{"compound": "NbTaAsP", "space_group": "Imm2", "system": "(100) surface plane, t_film = 8.3 Å", "method": "LDA", "calculated energy gap [eV]": 0.00}
{"compound": "NaTl", "system": "(001) film, about 8 Å thick, with Ag for the outermost Na", "method": "PBE+D3", "calculated energy gap [eV]": 0.00}